Task: estimate the transition-state theory on optB88-vdW//r²SCAN+rVV10 (no better than guessing on published processes) result for the initial uptake of bis(cyclopentadienyl)ruthenium with no inhibitor on bare Ru(0001) versus bare amorphous HfO2 (precursor at 10 Pa) (remark: r2SCAN+rVV10 missed its lab check on sticking probabilities; first steps on ideal surfaces, not a film's selectivity; one patch of a glass that a learned potential made; this approach missed its lab check on selectivity; uptake on Ru(0001) may be too high; uptake on bare HfO2 is rough).
Answer: log10 of the uptake rate on Ru(0001) over that on bare HfO₂ at 150 °C 11.1